Computed values

| crystal | space group | case | theory | result |
|---|---|---|---|---|
| TaO2 | R-3m | - | HSE06+D3(BJ) | density of states N(E) averaged over approximately E_F ± 0.2 eV 0.498 states/eV per atom |
| monoclinic ordered Si2.5Ge1.5C | Cm | at 3 GPa | GFN1-xTB (tight binding) | density of states N(E) averaged over approximately E_F ± 0.2 eV 0.073 states/eV per atom |
| tetragonal MnRuLaSi2 | I-4m2 | - | PBEsol+SOC | density of states N(E) averaged over approximately E_F ± 0.2 eV 0.499 states/eV per atom; maximum site-projected spin moment 2.515 μB; maximum absolute local orbital moment 0.028 μB |
| Sr2Zn3Cd5 | P-4m2 | - | WC | density of states N(E) averaged over approximately E_F ± 0.2 eV 0.545 states/eV per atom |